- FePtSi in P6₃/mmc, at the lattice parameters of FeNiSi: PBEsol magnetic moment 0.07 μB/atom
- MnRbSb in P4/nmm: r²SCAN (remark: not the ground state) magnetic moment 1.66 μB/atom
- MnAu6Ag2 in C2/m, +2.4% biaxial strain in the (100) plane: LDA (VWN) magnetic moment 0.47 μB/atom
- BaCaMnO₄ in I4mm, +0.5% uniaxial deformation along [001]: r²SCAN magnetic moment 0.00 μB/atom
- Co₂Mn₃Ni₇ in Pmmm, -1.5% uniaxial deformation along [100]: PBEsol magnetic moment 1.12 μB/atom
- V3Zn in Pm-3m, spins ferromagnetic: PBEsol (remark: doubtful) magnetic moment 0.13 μB/atom
- CuMn2NbO6 in R3: optPBE-vdW magnetic moment 0.20 μB/atom
- Co₂O₆Sc in P3̄1m: PBEsol magnetic moment 0.33 μB/atom